Computed values

With PBEsol ΔSCF on r²SCAN geometries, we obtain for a complex of a S substitutional on O and a Lu substitutional on Hf (S(O)–Lu(Hf)) in baddeleyite-type hafnia (charge +3, on the O site with 3 Hf at 2.04 to 2.14 Å, atom: Lu with 6 O at 2.08 to 2.33 Å and 1 S at 2.79 Å, part of the defect) (remark: such values missed their lab check, which had only other elements) a ΔE_B(Lu 4d) relative to Lu_Hf (q = -1) of 1.42 eV.